Simulation summary

CaGeRa (P4/nmm, no. 129) was studied in r²SCAN + SOC, where its valence-band spin splitting Δ_v equals 0.00 meV, its spin-splitting coefficient α_VB equals 0.00 eV Å, its SOC-induced conduction-band spin splitting equals 0.00 meV and its conduction band spin splitting parameter α_c equals 0.00 eV Å.
BaCdO12P4 (P2_1/c, no. 14) was studied in r²SCAN + SOC, where its valence-band spin splitting Δ_v equals 0.00 meV, its spin-splitting coefficient α_VB equals 0.00 eV Å, its SOC-induced conduction-band spin splitting equals 0.00 meV and its conduction band spin splitting parameter α_c equals 0.00 eV Å.
ClHKORb (P2_1/m, no. 11) was studied in r²SCAN + SOC, where its valence-band spin splitting Δ_v equals 0.00 meV, its spin-splitting coefficient α_VB equals 0.00 eV Å, its SOC-induced conduction-band spin splitting equals 0.00 meV and its conduction band spin splitting parameter α_c equals 0.00 eV Å.
Ra(OH)2·H2O (Pmc2_1, no. 26) was studied in r²SCAN + SOC, where its valence-band spin splitting Δ_v equals 17 meV, its spin-splitting coefficient α_VB equals 0.26 eV Å, its SOC-induced conduction-band spin splitting equals 1 meV and its conduction band spin splitting parameter α_c equals 0.11 eV Å.
Within r²SCAN + SOC, As4Br16Ga4Hg11 (C2/m, no. 12) is found to have a valence-band spin splitting Δ_v of 0.00 meV, a spin-splitting coefficient α_VB of 0.00 eV Å, a SOC-induced conduction-band spin splitting of 0.00 meV and a conduction band spin splitting parameter α_c of 0.00 eV Å.
Within r²SCAN + SOC, B2K3Nb3O12 (P31m, no. 157) is found to have a valence-band spin splitting Δ_v of 0.00 meV and a SOC-induced conduction-band spin splitting of 0.00 meV.
Within r²SCAN + SOC, Ag2AuRbS2 (C2/m, no. 12) is found to have a valence-band spin splitting Δ_v of 0.00 meV, a spin-splitting coefficient α_VB of 0.00 eV Å, a SOC-induced conduction-band spin splitting of 0.00 meV and a conduction band spin splitting parameter α_c of 0.00 eV Å.
AsPSe3 (Ima2, no. 46) was studied in r²SCAN + SOC, where its valence-band spin splitting Δ_v equals 22 meV and its SOC-induced conduction-band spin splitting equals 2 meV.